DFT results

| formula | space group | method | result |
|---|---|---|---|
| Cd4SiSe6 | Cc | r²SCAN+rVV10 | lattice thermal conductivity in its best direction at 300 K by the Boltzmann equation in r2SCAN 1.09 W/(m K) |
| V5GaC2(011) slab | Immm | r²SCAN | surface energy 2.60 J/m² |